Calculated properties

Q: What does r2SCAN+U give for triclinic CaCdMn₁₁Al₇Si₁₁O₄₄(AsO₄) (P1, No. 1)?
A: The enthalpy of formation is -2.80 eV/atom.